Calculated properties

Task: estimate the optB88-vdW//rev-vdW-DF2 result for (CH₃)₃CN/Mo(111) (1.55 nm² cell) (remark: not checked against measurements).
Answer: mean formation energy per adsorbate (0.6 per nm², against CH4(g), NH3(g) and H2(g)) 1.34 eV, mean formation energy per adsorbate (1.3 per nm², against CH4(g), NH3(g) and H2(g)) 1.33 eV, mean formation energy per adsorbate (1.9 per nm², against CH4(g), NH3(g) and H2(g)) 1.31 eV, mean formation energy per adsorbate (2.6 per nm², against CH4(g), NH3(g) and H2(g)) 1.36 eV, mean formation energy per adsorbate (3.2 per nm², against CH4(g), NH3(g) and H2(g)) 1.44 eV and mean formation energy per adsorbate (3.9 per nm², against CH4(g), NH3(g) and H2(g)) 1.70 eV

Task: estimate the LC-ωPBE-D3(BJ)/SMD//B3LYP-D4 result for the aqueous cleavage of the Si-O bond of SiF3-OSi(NH2)3 (a cluster model of silicon oxynitride) by HF with H3O⁺ (3 further explicit waters, etchant at 1 mol/L, its parts already together, associative path) (remark: this method missed its lab check).
Answer: Gibbs energy of the fourth transition state relative to the separated reactants (Si-O breaks and H transfer, 25 °C) -33.8 kJ/mol and Gibbs energy of the product complex relative to the separated reactants (25 °C) -58.6 kJ/mol

Task: estimate the r²SCAN result for Cl segregated at the Σ9 (114)[11̄0] symmetric tilt grain boundary in fcc Ir (one solute atom per 1.25 nm²) (remark: only its sign was checked against measurements; the parted cell's thin grains changed as it relaxed).
Answer: Rice-Wang change in the work of separation per solute atom (negative if embrittling) (solute left where the cleavage finds it) -2.79 eV and change in the work of separation per area (solute left where the cleavage finds it) -0.36 J/m²

Task: estimate the ωB97M-V//ωB97X-D3(BJ) result for the gas-phase dissociative ionization e⁻ + InMe(NMe2) → In(NMe2)⁺ + CH3 + 2 e⁻ (remark: not checked against measurements).
Answer: thermochemical threshold energy at 0 K 7.67 eV

Q: What does ωB97M-V//ωB97X-D3(BJ) give for gaseous MoF(NH2) (name: amidofluoromolybdenum) (remark: not checked against measurements; a ground state's spin is unsure)?
A: The adiabatic electron affinity is 0.83 eV and the anion vertical detachment energy is 0.87 eV.

Q: What does r²SCAN+rVV10 give for a vacuum-separated HfO₂ (101) slab containing 8 cation planes and constructed from the non-centrosymmetric orthorhombic structure (space group Pca2_1) (polar axis c, at -1.5% biaxial strain, with 1 × (OH⁻ added on the positive face and H⁺ added on the negative face) per 35 Å² cell) (remark: not checked against measurements)?
A: The mean cation Bader charge in cation layer 1 (counted from the polarization's positive face) is 2.59 e, the mean cation Bader charge in cation layer 2 (counted from the polarization's positive face) is 2.64 e, the mean cation Bader charge in cation layer 3 (counted from the polarization's positive face) is 2.66 e, the mean cation Bader charge in cation layer 4 (counted from the polarization's positive face) is 2.66 e, the mean cation Bader charge in cation layer 5 (counted from the polarization's positive face) is 2.66 e and the mean cation Bader charge in cation layer 6 (counted from the polarization's positive face) is 2.66 e.

Q: What does r²SCAN give for an O atom (neighbours Ga at 1.80 Å (which has 5 O), Ga at 1.86 Å (4 O), In at 2.07 Å (4 O); 3.74 Å from the defect) at an O vacancy holding one H (charge 0; as H on metal; the missing O was bonded to 3 In; nearest metals In at 1.9 Å, In at 2.1 Å, Ga at 3.2 Å, In at 3.3 Å and In at 3.5 Å) in amorphous ternary oxide containing indium and gallium in a mole ratio of 1 to 1 (remark: not checked against measurements; a learned potential made the glass; it may ionize in a larger cell; this form is never the stable one in HSE06)?
A: The isotropic ¹⁷O hyperfine coupling is -57.6 MHz, the principal ¹⁷O hyperfine value (smallest in size) is -47.1 MHz, the principal ¹⁷O hyperfine value (middle in size) is -47.3 MHz and the principal ¹⁷O hyperfine value (largest in size) is -78.3 MHz.

Task: estimate the rev-vdW-DF2//r²SCAN+rVV10 result for the reaction Ru(chd)(CO)3 → Ru(chd)(CO)2* + CO (Ru(chd)(CO)3 = tricarbonyl(1,3-cyclohexadiene)ruthenium) on a-Si₃N₄ with an areal density of 4.3 per nm² for NH₂ and 4.3 per nm² for NH (1.16 nm² cell) (remark: r2SCAN+rVV10 missed its lab check on barriers; its edge-sharing tetrahedra may be unusually reactive; one patch of a glass that a learned potential made; the slab has a lower form).
Answer: activation barrier (from the adsorbed state) 1.58 eV and transition-state energy (relative to the separated reactants) 0.89 eV

Task: estimate the r²SCAN+rVV10 result for the reaction Sn (second layer) + Ge (top layer) → Sn (top layer) + Ge (second layer) (direct exchange between the top two layers; the two bonded atoms swap places directly, with no adatom or vacancy to help) on Ge(001)-(2×1)-H surface (2.56 nm² cell).
Answer: zero-point correction to the activation barrier -0.10 eV and zero-point correction to the reaction energy -0.02 eV

Task: estimate the optB88-vdW on rev-vdW-DF2 geometries result for an ordered monolayer of the carboxylic acid C11H5F17O2 (R-COOH → RCOO* + ½ H2, R = 1H,1H,2H,2H-perfluorodecyl) on (111) face of bare copper (3.04 molecules per nm², 1 per cell) (remark: this kind of calculation missed its lab check; such changes were mostly too negative; noisy by about 0.05 eV).
Answer: change in work function on coating 0.89 eV

Task: estimate the ωB97M-V/C-PCM//B3LYP-D4 result for the cleavage of the Nb–O bond by H₃PO₄ in water for the NbO(OH)₂-ONbO(OH)₂ cluster model of Nb₂O₅ (3 further explicit waters, etchant at 1 mol/L, a path on which the metal first binds the new group) (remark: this method missed its lab check; the change with temperature is unreliable; rough, as its top isn't a saddle; the metal has fewer neighbors than in many solids, so may react far more easily than its film; the metal may hold too few waters; ωB97M-V's barriers on metals are below measured ones; forms with a further bridge, which can be much lower, were left out).
Answer: log10 of the Eyring rate per bond in s⁻¹ (80 °C, 1 mol/L of etchant) 4.5 and log10 of the Eyring rate per bond in s⁻¹ (160 °C, 1 mol/L of etchant) 6.0

Task: estimate the rev-vdW-DF2//r²SCAN+rVV10 result for the reaction Br* + H* → HBr(g) (recombinative desorption) at two neighbouring rebonded atoms at a step's foot (Si-Br and Ge-H) on otherwise Cl-covered Si(001)-2×1 with rebonded SB steps (4.73 nm² cell) (remark: not checked against measurements).
Answer: reaction energy (to the separated products) 2.75 eV, reaction energy (to the adsorbed products, before desorption) 1.94 eV and desorption energy of the gaseous product 0.82 eV

Q: What does HSE06 give for silicon incorporated on the zinc sublattice (Si(Zn)) in ZnTe (with the pure elements as reservoirs) (remark: not checked against measurements)?
A: The formation energy with Fermi level in mid gap is 2.92 eV, the most stable charge with Fermi level in mid gap is 0.00 e, the formation energy with Fermi level at valence band top (charge +2) is 0.87 eV, the formation energy with Fermi level at valence band top (charge +1) is 1.87 eV, the formation energy with Fermi level at valence band top (charge 0) is 2.92 eV and the formation energy with Fermi level at valence band top (charge -2) is 7.50 eV.

Q: What does ωB97M(2)//PBE0-D3(BJ) give for the gas-phase reaction AgEt → AgH + C2H4 (remark: not checked against measurements)?
A: The reaction enthalpy at 298 K is 89.1 kJ/mol.

Q: What does r²SCAN give for hexagonal wurtzite Al₀.₆₇Sc₀.₃₃N with a cation-site Mg fraction of 4.17% and an anion-site O fraction of 4.17% (stress-free, one quasi-random Al30Sc16Mg2N46O2 cell)?
A: The longitudinal sound speed along c at open circuit is 8.65 km/s.

Q: What does r²SCAN give for Os on Zr's site in monoclinic ZrO2 (P21/c) (net spin 2 μB at charge +2 and 3 μB at charge +1) (remark: this method missed its lab check)?
A: The transition level above valence band (+2/+1) is 0.94 eV and the transition level below conduction band (+2/+1) is 3.21 eV.

Q: What does rev-vdW-DF2 give for SiBr₃Cl* dissociation into SiBr₂Cl* and Br* on the Si-terminated C49-TiSi₂(021) surface (a < c < b) (remark: this method missed its lab check; DFT didn't follow the whole path)?
A: The activation barrier from the adsorbed reactant is 0.42 eV and the energy of the transition state relative to the gas-phase reactant is -0.02 eV.

Q: What does r²SCAN+rVV10 give for a coherently strained Os film on bare cubic TaN(100) (2 monolayers) (remark: includes a change of the substrate itself; a form with a torn or sheared substrate is lower; a soft, vacancy-free slab, unlike the real crystal; the slab's layers can slide, which moves energies by 0.2 eV)?
A: The work function is 5.16 eV, the shortest distance from the first layer to substrate N is 2.10 Å, the Bader charge per atom of the first layer is -0.16 e, the magnitude of the top layer's Hirshfeld spin moment per atom is 0.88 μB and the top layer's d-band centre relative to the Fermi level is -1.52 eV.

Q: What does ωB97M-V//r²SCAN+rVV10 give for the reaction O-H* + Ru(tmm)(CO)3 → O-Ru(CO)3(tmm·H)* (Ru(tmm)(CO)3 = tricarbonyl(trimethylenemethane)ruthenium) on a-Ta₂O₅ with an OH site density of 4.7 sites/nm² (1.27 nm² cell) (remark: r2SCAN+rVV10 missed its lab check on barriers; a lower path may exist; one patch of a glass that a learned potential made; the slab has a lower form)?
A: The activation barrier (from the adsorbed state) is 1.28 eV and the transition-state energy (relative to the separated reactants) is 0.24 eV.

Q: What does r²SCAN+rVV10 give for Zr_Ga substitutional defect at the 180° DW on (213̄0) in wz-GaN (an IDB* with a kink every 2½ cells, whose step moves those kinks, charge +1, one defect per 87 Å² of wall) (remark: not checked against measurements; uncorrected for its images' field, which can attract the wall)?
A: The barrier for the wall to step through the defect (easier direction) is 0.759 eV, the barrier for the wall to step through the defect (harder direction) is 0.765 eV, the highest overall climb for the wall to pass the defect (easier direction) is 1.288 eV and the highest overall climb for the wall to pass the defect (harder direction) is 1.314 eV.

Task: estimate the r²SCAN-D4//ωB97X-D3(BJ) result for the Cl⁻/NiCl₂(thf) DEA channel (gas phase, NiCl(thf) as the neutral fragment) (thf: tetrahydrofuran) (remark: not checked against measurements).
Answer: thermochemical threshold energy at 0 K 0.03 eV

Q: What does HSE06 give for interstitial Ag in wurtzite GaN (P63mc) (in its lowest form at each charge) (remark: not checked against measurements)?
A: The relaxation volume (charge +1, Fermi level at the valence band top) is 19.5 Å³, the relaxation volume (charge +1, Fermi level at the conduction band bottom) is 25.6 Å³, the slope of the formation energy with tensile biaxial strain in the (001) plane (charge +1, Fermi level at the valence band top) is -323 meV/%, the slope of the formation energy with tensile strain under uniaxial stress along [100] (charge +1, Fermi level at the valence band top, minimum over orientations) is -115 meV/% and the slope of the formation energy with tensile strain under uniaxial stress along [100] (charge +1, Fermi level at the valence band top, maximum over orientations) is -99 meV/%.

Task: estimate the r²SCAN+rVV10 result for the reaction O-H* + O-HfCl3* → (O)2HfCl2* + HCl (later ligand exchange; following O-H* + HfCl4 → O-HfCl3* + HCl; the grafted Hf is bonded to one O and one OH of the surface) on amorphous InGaZnO4 with 6.9 OH per nm² (1.16 nm² cell) (remark: one patch of a glass that a learned potential made).
Answer: zero-point correction to the reaction energy (to the separated products) -0.15 eV

Q: What does r²SCAN-D4//ωB97X-D3(BJ) give for the gas-phase dissociative ionization e⁻ + CHF2CF2CH2F → CH2FCF2⁺ + CHF2 + 2 e⁻ (parent molecule: 1,1,2,2,3-pentafluoropropane)?
A: The thermochemical threshold energy at 0 K is 11.92 eV.

Task: estimate the ωB97M-V/SMD//B3LYP-D4 with 12 explicit outer waters result for [RuF₃(H₂O)₃]− in water (octahedral, singlet).
Answer: total intrinsic atomic orbital charge on the outer waters -0.22 e

Task: estimate the r²SCAN-D4//ωB97X-D3(BJ) result for dissociative electron capture by PdI yielding Pd⁻ + I in the gas phase (remark: not checked against measurements; includes a large, rough spin-orbit shift).
Answer: thermochemical threshold energy at 0 K 1.64 eV

Task: estimate the LAK + Boltzmann transport with a constant mean free path result for CrB-type CaSi (r2SCAN structure, axes c < a < b) (remark: not checked against measurements).
Answer: transverse orbital magnetoresistance Δρ/ρ (averaged over three axes, with field times mean free path at 100 T nm) 0.77 %, transverse orbital magnetoresistance Δρ/ρ (averaged over three axes, with field times mean free path at 1000 T nm) 42 %, longitudinal orbital magnetoresistance Δρ/ρ (averaged over three axes, with field times mean free path at 100 T nm) 0.29 % and longitudinal orbital magnetoresistance Δρ/ρ (averaged over three axes, with field times mean free path at 1000 T nm) 9.8 %

Task: estimate the r²SCAN+rVV10 result for MoCl5 adsorbed on a full inhibitor layer of 2,2,6,6-tetramethyl-3,5-heptanedione (enol) (bound by Hthd + OH* → C11H19O2* + H2O; 1.4 per nm²) on a-SiO₂ with an OH site density of 4.1 sites/nm² (1.45 nm² cell) (remark: not checked against measurements; one patch of a glass that a learned potential made; the reference layer relaxed to a lower form; the slab has a lower form).
Answer: molecular adsorption energy (negative if bound) -0.66 eV

Task: estimate the LAK on r²SCAN geometries result for an O atom (bonded to 2 Ga and 1 Zn; 3.60 Å from the defect) at interstitial H (charge +1; as a hydroxyl; nearest metals Ga at 2.4 Å, Ga at 2.4 Å, Ga at 2.9 Å, Ga at 3.1 Å and Ga at 3.7 Å) in amorphous ternary oxide containing gallium and zinc in a mole ratio of 1 to 1 (remark: such values missed their lab check; a learned potential made the glass).
Answer: quadrupole coupling C_Q of ¹⁷O 6.18 MHz

Task: estimate the r²SCAN+rVV10 result for Li in place of Zn at the 180° domain wall on (11-20) in wurtzite ZnO (the armchair inversion boundary, charge -1, one defect per 116 Å² of wall, wall moving held flat) (remark: not checked against measurements; uncorrected for its images' field, which can attract the wall).
Answer: barrier for the wall to step through the defect (easier direction) 0.945 eV, barrier for the wall to step through the defect (harder direction) 0.945 eV, highest overall climb for the wall to pass the defect (easier direction) 0.999 eV and highest overall climb for the wall to pass the defect (harder direction) 0.999 eV

Q: What does r²SCAN give for F at the Mo(110)/Ru(0001) coincidence interface (substituting for Mo 1.2 Å from the interface plane, one solute atom per 1.05 nm², matched at 15:16 surface cells, rotated by 24.7°, Ru strained by 3% and 0.9%) (remark: not checked against measurements; an idealized interface, with no sites tried inside the Ru)?
A: The segregation energy from a substitutional site in bulk Mo (negative if bound) is -1.46 eV.

Q: What does r²SCAN-D4/SMD//B3LYP-D4 give for HF-induced Si–O scission of SiF₃-OSi(NH₂)₃ (SiON cluster model) in water (3 further explicit waters, etchant at 1 mol/L, associative path) (remark: this method missed its lab check)?
A: The Gibbs energy barrier at 25 °C (largest rise from the reactants or any minimum reached first, even off the path) is 33.2 kJ/mol and the log10 of the Eyring rate per bond in s⁻¹ (25 °C, 1 mol/L of etchant) is 7.0.